Simulation summary

formula	space group	case	theory	remark	result
tetragonal barium strontium titanium oxide BaSrTi2O6	#123	at 1.5 GPa	DFT-PBE	-	ΔV/V0 -0.878 %
orthorhombic GeSi7	#38	biaxially strained by +1% in the (100) plane	DFT (LDA)	-	atomic volume 20.1 A^3/atom
MoSi2-type Au2Al	#139	ε_[001] = -2%, uniaxial	PET-OMat-S (machine-learned potential)	without LO-TO splitting	highest-frequency Γ mode without LO–TO splitting 172 1/cm
ZnSn2CuO4	P4mm	-	SevenNet-l3i5 (machine-learned potential)	-	frequency of the lowest Γ-point optical mode (negative values denote imaginary frequencies) 37.96 1/cm